Simulation summary

the reaction Ru(chd)* → Ru* + chd* on Ru(10-15), chd: 1,3-cyclohexadiene
functional: optB88-vdW//rev-vdW-DF2
remark: this method puts whole depositions too far uphill
reaction energy E_rxn, non-interacting separate adsorbates: -0.05 eV

bond scission of adsorbed CCH2CH2C that gives CCH2CHC* and H* on iridium (211)
functional: optB88-vdW//rev-vdW-DF2
remark: not checked against measurements
reaction energy E_rxn, non-interacting separate adsorbates: 0.01 eV

CH3CH(CH2)NCHCNC* dissociation to CH3C(CH2)NCHCNC* + H* on Ni-terminated δ-Ni2Si(100) (cell axes ordered b < a < c)
functional: r²SCAN+rVV10//rev-vdW-DF2
remark: not checked against measurements
reaction energy E_rxn, non-interacting separate adsorbates: -0.30 eV

bare copper(111), reaction Hf(NMe2)4 → C8H23HfN4* + H* (by C-H scission; Hf(NMe2)4 = tetrakis(dimethylamido)hafnium) at a full inhibitor layer of diethyl sulfide (bound by Et2S → C4H9S* + ½ H2; 2.7 per nm²), 1.48 nm² cell
functional: rev-vdW-DF2//r²SCAN+rVV10
remark: not checked against measurements; a product has no bond to the surface, and might desorb; the inhibitors move aside, over an unknown barrier
ΔE_r for forming the adsorbed products from the non-interacting reactants: 0.82 eV

reaction TaCp(CO)4* → Ta(CO)4* + (Cp)* on Si-terminated TaSi2(10-12)
functional: RPBE//rev-vdW-DF2
remark: this method puts whole depositions too far uphill; the surface itself rearranges
reaction energy E_rxn, non-interacting separate adsorbates: -0.90 eV

otherwise H-covered Si(001)-2×1, reaction SiH2CH3* + H* → SiH2* + CH4(g) (elimination from an adsorbed fragment; the group's CH3 leaves with the other site's H) at the two atoms of one dimer (Si-SiH2CH3 and Si-H), 2.36 nm² cell
functional: RPBE//r²SCAN+rVV10
remark: not checked against measurements
reaction energy to separated products at the most favourable site found: 0.82 eV

Si0.5Ge0.5(100), with OH on each dimer's Si and H on its Ge, on alternate sides of the row, reaction OH* + BuSH → SBu* + H2O (BuSH = butanethiol), 1.22 nm² cell
functional: r²SCAN+rVV10
remark: not checked against measurements; one random arrangement of the alloy
ΔE_r for forming the adsorbed products from the non-interacting reactants: -0.52 eV
reaction energy between isolated reactants and isolated products: -0.02 eV
E(separated products) − E(separated reactants), with the surface annealed: -0.15 eV
desorption energy of the gaseous by-product: 0.49 eV

formation of Mo(NH)F* and F* from Mo(NH)F2* on the Mo/N-terminated β-Mo2N(001) slab
functional: optB88-vdW//rev-vdW-DF2
remark: this method puts whole depositions too far uphill
reaction energy E_rxn, non-interacting separate adsorbates: -0.10 eV